Calculated properties

With r²SCAN, we obtain for Si in dilute solid solution in Fe2Co5 in C2/m an enthalpy of solution of Si of -0.89 eV, an E_sol(Si) at the solubility limit of 0.33 eV and a lattice volume change per dissolved silicon atom of -1.5 Å^3.
Calculations on Si in dilute solid solution in TiNbC2 in R-3m with r²SCAN yield an enthalpy of solution of Si of 2.52 eV, an E_sol(Si) at the solubility limit of 3.12 eV and a lattice volume change per dissolved silicon atom of -4.4 Å^3.